r2SCAN+SOC run on monoclinic MgY4S7 (Cm, #8) finished: valence-band spin splitting = 0.00 meV, conduction band spin-splitting energy = 0.00 meV
r2SCAN+SOC run on Mg(HF2)2 (Fddd) finished: valence-band spin splitting = 0.00 meV, valence-band spin-splitting strength αv = 0.00 eV Å, conduction band spin-splitting energy = 0.00 meV, linear spin-splitting coefficient of the conduction band = 0.00 eV Å
r2SCAN+SOC run on trigonal K3Br2Cl (P-3m1, #164) finished: valence-band spin splitting = 0.00 meV, valence-band spin-splitting strength αv = 0.00 eV Å, conduction band spin-splitting energy = 0.00 meV, linear spin-splitting coefficient of the conduction band = 0.00 eV Å
r2SCAN+SOC run on Tl2ZnSnF6 (R-3) finished: valence-band spin splitting = 0.00 meV, valence-band spin-splitting strength αv = 0.00 eV Å, conduction band spin-splitting energy = 0.00 meV, linear spin-splitting coefficient of the conduction band = 0.00 eV Å
r2SCAN+SOC run on monoclinic La2BaF8 (C2/m, #12) finished: valence-band spin splitting = 0.00 meV, valence-band spin-splitting strength αv = 0.00 eV Å, conduction band spin-splitting energy = 0.00 meV, linear spin-splitting coefficient of the conduction band = 0.00 eV Å
r2SCAN+SOC run on monoclinic Ga4O9B2 (C2/m, #12) finished: valence-band spin splitting = 0.00 meV, valence-band spin-splitting strength αv = 0.00 eV Å, conduction band spin-splitting energy = 0.00 meV, linear spin-splitting coefficient of the conduction band = 0.00 eV Å
r2SCAN+SOC run on monoclinic Ba6SbAs2P (P2_1/c, #14) finished: valence-band spin splitting = 0.00 meV, valence-band spin-splitting strength αv = 0.00 eV Å, conduction band spin-splitting energy = 0.00 meV, linear spin-splitting coefficient of the conduction band = 0.00 eV Å
r2SCAN+SOC run on monoclinic SrTlO2Cl (P2_1/m, #11) finished: valence-band spin splitting = 0.00 meV, valence-band spin-splitting strength αv = 0.00 eV Å, conduction band spin-splitting energy = 0.00 meV, linear spin-splitting coefficient of the conduction band = 0.00 eV Å
r2SCAN+SOC run on triclinic C6H6AgClN4O4 (P-1, #2) finished: valence-band spin splitting = 0.00 meV, valence-band spin-splitting strength αv = 0.00 eV Å, conduction band spin-splitting energy = 0.00 meV, linear spin-splitting coefficient of the conduction band = 0.00 eV Å
r2SCAN+SOC run on triclinic NbSe2ICl (P-1, #2) finished: valence-band spin splitting = 0.00 meV, valence-band spin-splitting strength αv = 0.00 eV Å, conduction band spin-splitting energy = 0.00 meV, linear spin-splitting coefficient of the conduction band = 0.00 eV Å
r2SCAN+SOC run on monoclinic Nb2Sr4O9 (C2/c, #15) finished: valence-band spin splitting = 0.00 meV, valence-band spin-splitting strength αv = 0.00 eV Å, conduction band spin-splitting energy = 0.00 meV, linear spin-splitting coefficient of the conduction band = 0.00 eV Å
r2SCAN+SOC run on trigonal Cs6O2Te (P31m, #157) finished: valence-band spin splitting = 0.00 meV, conduction band spin-splitting energy = 0.00 meV
r2SCAN+SOC run on Cs2MgH4 (Pnma) finished: valence-band spin splitting = 0.00 meV, valence-band spin-splitting strength αv = 0.00 eV Å, conduction band spin-splitting energy = 0.00 meV, linear spin-splitting coefficient of the conduction band = 0.00 eV Å
r2SCAN+SOC run on monoclinic ZrSrK2Te4 (P2/m, #10) finished: valence-band spin splitting = 0.00 meV, valence-band spin-splitting strength αv = 0.00 eV Å, conduction band spin-splitting energy = 0.00 meV, linear spin-splitting coefficient of the conduction band = 0.00 eV Å
r2SCAN+SOC run on monoclinic MgIBr (C2/m, #12) finished: valence-band spin splitting = 0.00 meV, valence-band spin-splitting strength αv = 0.00 eV Å, conduction band spin-splitting energy = 0.00 meV, linear spin-splitting coefficient of the conduction band = 0.00 eV Å
r2SCAN+SOC run on orthorhombic In2SiF6 (Fmmm, #69) finished: valence-band spin splitting = 0.00 meV, valence-band spin-splitting strength αv = 0.00 eV Å, conduction band spin-splitting energy = 0.00 meV, linear spin-splitting coefficient of the conduction band = 0.00 eV Å
r2SCAN+SOC run on monoclinic SnSe2O6 (P2_1/c, #14) finished: valence-band spin splitting = 0.00 meV, valence-band spin-splitting strength αv = 0.00 eV Å, conduction band spin-splitting energy = 0.00 meV, linear spin-splitting coefficient of the conduction band = 0.00 eV Å
r2SCAN+SOC run on tetragonal MgLiPS4 (I-4, #82) finished: valence-band spin splitting = 0.00 meV, conduction band spin-splitting energy = 0.00 meV
r2SCAN+SOC run on tetragonal PbP2F12 (P-4m2, #115) finished: valence-band spin splitting = 0.00 meV, conduction band spin-splitting energy = 23 meV, linear spin-splitting coefficient of the conduction band = 0.24 eV Å
r2SCAN+SOC run on Lu3TaO7 (Pnma) finished: valence-band spin splitting = 0.00 meV, valence-band spin-splitting strength αv = 0.00 eV Å, conduction band spin-splitting energy = 0.00 meV, linear spin-splitting coefficient of the conduction band = 0.00 eV Å
r2SCAN+SOC run on Cs3NaZn2Cl8 (P-3m1) finished: valence-band spin splitting = 0.00 meV, valence-band spin-splitting strength αv = 0.00 eV Å, conduction band spin-splitting energy = 0.00 meV, linear spin-splitting coefficient of the conduction band = 0.00 eV Å
r2SCAN+SOC run on triclinic NbS2BrCl (P-1, #2) finished: valence-band spin splitting = 0.00 meV, valence-band spin-splitting strength αv = 0.00 eV Å, conduction band spin-splitting energy = 0.00 meV, linear spin-splitting coefficient of the conduction band = 0.00 eV Å
r2SCAN+SOC run on Ag2CdSBr2 (Cmc21) finished: valence-band spin splitting = 42 meV, conduction band spin-splitting energy = 0.00 meV, linear spin-splitting coefficient of the conduction band = 0.05 eV Å
r2SCAN+SOC run on orthorhombic Pb2O3 (Cmcm, #63) finished: valence-band spin splitting = 0.00 meV, valence-band spin-splitting strength αv = 0.00 eV Å, conduction band spin-splitting energy = 0.00 meV, linear spin-splitting coefficient of the conduction band = 0.00 eV Å